Computed values

According to r2SCAN+rVV10 shifted to the HSE06 gap, RbAg2BrCl2 (P21/m) has an optical absorption edge at 1 μm⁻¹ (direct transitions only) of 3.24 eV, a calculated offset of the absorption onset above the band gap of 0.05 eV, an optical absorption edge at 10 μm⁻¹ (direct transitions only) of 4.14 eV, an α at 589 nm (direct transitions only) of 0.00 per μm and an ideal PCE at 0.5 μm absorber thickness (direct transitions only) of 2.5 %.